r2SCAN on r2SCAN+rVV10 geometries gives a surface Hf atom (bonded to 7 O, and to Cl of the adsorbate; 3.6 Å below the adsorbate-free surface's top heavy atom) beside intact adsorbed WCl6 on amorphous HfO2 with a surface OH density of 6.7 nm⁻² (adsorption density 0.84 nm⁻²) (remark: one small patch, and a learned potential made the glass; at best metastable, as a reacted form is lower; a bond of the surface opens) a Bader charge on Hf in the ground state of 2.65 e and a Bader charge on core-ionised Hf, counting the hole's positive charge of 2.77 e.